With rev-vdW-DF2, we obtain for an ordered monolayer of the carboxylic acid C5H10O2 (R-COOH → RCOO* + ½ H2, R = butyl) on adsorbate-free Ni(111) surface (5.5 molecules per square nanometre, with 2 in the computational cell) (remark: this kind of calculation missed its lab check; such changes were mostly too negative) a ΔWF upon coating of -1.56 eV.
With optB88-vdW on rev-vdW-DF2 geometries, we obtain for an ordered monolayer of the phosphonic acid C12H27O3P (R-PO(OH)2 → RPO3H* + ½ H2, R = dodecyl) on bare θ-TaN(0001), ending in Ta (4.48 molecules per square nanometre, with 1 in the computational cell) (remark: this kind of calculation missed its lab check; such changes were mostly too negative; noisy by about 0.05 eV) a ΔWF upon coating of -3.24 eV.
With r2SCAN+rVV10 on rev-vdW-DF2 geometries, we obtain for an ordered monolayer of the phosphonic acid C10H6F17O3P (R-PO(OH)2 → RPO3H* + H*, R = 1H,1H,2H,2H-perfluorodecyl, H* on a surface anion) on bare tetragonal SrTiO3(001), SrO-ended (1.65 molecules per square nanometre, with 1 in the computational cell) (remark: this kind of calculation missed its lab check; such changes were mostly too negative; protons moved, so the layer isn't quite the equation's product) a change in work function after coating, taken as the vacuum-level step with band bending neglected of 2.35 eV.
With optB88-vdW on rev-vdW-DF2 geometries, we obtain for an ordered monolayer of the phosphonic acid C12H24F3O3P (R-PO(OH)2 → RPO3H* + ½ H2, R = 12,12,12-trifluorododecyl) on adsorbate-free Ta(110) surface (4.35 molecules per square nanometre, with 1 in the computational cell) (remark: this kind of calculation missed its lab check; such changes were mostly too negative; noisy by about 0.05 eV) a ΔWF upon coating of -0.67 eV.
Calculations on an ordered monolayer of the phosphonic acid C11H25O4P (R-PO(OH)2 → RPO3H* + ½ H2, R = 11-hydroxyundecyl) on adsorbate-free Pt(111) surface (5 molecules per square nanometre, with 1 in the computational cell) with rev-vdW-DF2 (remark: this kind of calculation missed its lab check; such changes were mostly too negative; includes a rearrangement of the surface) yield a ΔWF upon coating of -1.96 eV.
With BEEF-vdW on rev-vdW-DF2 geometries, we obtain for an ordered monolayer of the carboxylic acid C12H25NO2 (R-COOH → RCOO* + ½ H2, R = 11-aminoundecyl) on adsorbate-free Co(0001) surface (4.76 molecules per square nanometre, with 1 in the computational cell) (remark: this kind of calculation missed its lab check; such changes were mostly too negative) a ΔWF upon coating of -2.25 eV.
With r2SCAN+rVV10 on rev-vdW-DF2 geometries, we obtain for an ordered monolayer of the phosphonic acid C2H7O3P (R-PO(OH)2 → RPO3H* + H*, R = ethyl, H* on a surface anion) on clean rutile SnO2(110) slab (4.66 molecules per square nanometre, with 2 in the computational cell) (remark: this kind of calculation missed its lab check; sensitive to the slab's thickness; such changes were mostly too negative; not every molecule is bonded to the surface) a change in work function after coating, taken as the vacuum-level step with band bending neglected of -2.07 eV.
Calculations on an ordered monolayer of the carboxylic acid C11H5F17O2 (R-COOH → RCOO* + ½ H2, R = 1H,1H,2H,2H-perfluorodecyl) on bare WC(0001), ending in W (2.73 molecules per square nanometre, with 1 in the computational cell) with optB88-vdW on rev-vdW-DF2 geometries (remark: this kind of calculation missed its lab check; such changes were mostly too negative; noisy by about 0.05 eV; a carboxylate has bent over, and binds through its carbon too) yield a ΔWF upon coating of -0.01 eV.
Calculations on an ordered monolayer of the thiol C8H18S (R-SH → RS* + H*, R = octyl, H* on a surface anion) on bare rutile GeO2(110) (4.2 molecules per nm², 3 per cell) with r2SCAN+rVV10 on rev-vdW-DF2 geometries (remark: this kind of calculation missed its lab check; sensitive to the slab's thickness; such changes were mostly too negative; not every molecule is bonded to the surface; protons moved, so the layer isn't quite the equation's product) yield a change in work function after coating, taken as the vacuum-level step with band bending neglected of -1.74 eV.
Calculations on an ordered monolayer of the phosphonic acid C11H25O4P (R-PO(OH)2 → RPO3H* + ½ H2, R = 11-hydroxyundecyl) on clean TiN(100) surface (3.74 molecules per square nanometre, with 1 in the computational cell) with rev-vdW-DF2 (remark: this kind of calculation missed its lab check; such changes were mostly too negative) yield a ΔWF upon coating of 1.04 eV.
With optB88-vdW on rev-vdW-DF2 geometries, we obtain for an ordered monolayer of the thiol C4H10S (R-SH → RS* + ½ H2, R = butyl) on uncoated beta-Mo2N(001) (5.54 molecules per square nanometre, with 1 in the computational cell) (remark: this kind of calculation missed its lab check; r2SCAN+rVV10's magnetism here may be an artefact; such changes were mostly too negative; noisy by about 0.05 eV) a ΔWF upon coating of -1.35 eV.
With rev-vdW-DF2, we obtain for an ordered monolayer of the phosphonic acid C12H11O3P (R-PO(OH)2 → RPO3H* + H*, R = biphenyl-4-yl, H* on a surface anion) on pristine m-ZrO2(-111) (4.51 molecules per square nanometre, with 2 in the computational cell) (remark: this kind of calculation missed its lab check; such changes were mostly too negative; a proton has passed between the heads, so the equation gives their average form) a change in work function after coating, taken as the vacuum-level step with band bending neglected of -1.36 eV.
With rev-vdW-DF2, we obtain for an ordered monolayer of the alkyne C6H10 (Si-H* + R-C≡CH → Si-CH=CHR*, R = butyl) on H/Si(110) (1 ML, on-top sites) (3.19 molecules per square nanometre, with 2 in the computational cell) (remark: this kind of calculation missed its lab check; such changes were mostly too negative) a change in work function after coating, taken as the vacuum-level step with band bending neglected of -0.75 eV.
Calculations on an ordered monolayer of the carboxylic acid C12H25NO2 (R-COOH → RCOO* + H*, R = 11-aminoundecyl, H* on a surface anion) on clean Cu2O(111) surface (3.23 molecules per square nanometre, with 1 in the computational cell) with rev-vdW-DF2 (remark: this kind of calculation missed its lab check; such changes were mostly too negative; a non-stoichiometric surface may be more stable; protons moved, so the layer isn't quite the equation's product; includes a rearrangement of the surface) yield a change in work function after coating, taken as the vacuum-level step with band bending neglected of -2.15 eV.
Calculations on an ordered monolayer of the thiol C10H5F17S (R-SH → RS* + ½ H2, R = 1H,1H,2H,2H-perfluorodecyl) on adsorbate-free Re(0001) surface (3.05 molecules per square nanometre, with 1 in the computational cell) with BEEF-vdW on rev-vdW-DF2 geometries (remark: this kind of calculation missed its lab check; such changes were mostly too negative) yield a ΔWF upon coating of -0.12 eV.
With r2SCAN+rVV10 on rev-vdW-DF2 geometries, we obtain for an ordered monolayer of the carboxylic acid C8H8O2 (R-COOH → RCOO* + ½ H2, R = benzyl) on adsorbate-free Mo(110) surface (4.09 molecules per square nanometre, with 2 in the computational cell) (remark: this kind of calculation missed its lab check; such changes were mostly too negative; a carboxylate has bent over, and binds through its carbon too) a ΔWF upon coating of -0.73 eV.